First-principles data

Within ωB97M-V//ωB97X-D3(BJ), the gas-phase dissociation HfCp(NMe2)2⁺ → Hf(NMe2)2 + Cp⁺ (remark: not checked against measurements) is found to have a dissociation energy at 0 K of 7.27 eV.